Crystal, Case, Method, Remark, Electric quadrupole coupling constant C_Q of the O-17 nucleus [MHz]
a-InGaZnO (In:Ga:Zn = 2:1:1), "O atom (bonded to 2 In and 2 Zn; 2.44 Å from the defect) at interstitial H (charge -1; as a hydroxyl; nearest metals In at 2.5 Å, Zn at 2.6 Å, Ga at 2.6 Å, In at 2.6 Å and In at 3.0 Å)", HSE06 on r2SCAN geometries, "such values missed their lab check; a learned potential made the glass; it may ionize in a larger cell; metals trap two of the electrons, and in HSE06 such forms are almost never as stable as charge +1; includes a lasting rearrangement of the glass; the sign means little, as η is near 1", -1.62
a-InGaZnO4, "O atom (bonded to 1 In, 2 Ga and 1 Zn; 2.72 Å from the defect) at an O vacancy holding one H (charge +1; as H on metal; the missing O was bonded to 2 Ga and 1 Zn; nearest metals Zn at 2.2 Å, Ga at 2.2 Å, Ga at 2.4 Å, Zn at 2.8 Å and Ga at 3.2 Å)", HSE06 on r2SCAN geometries, such values missed their lab check; a learned potential made the glass, 3.33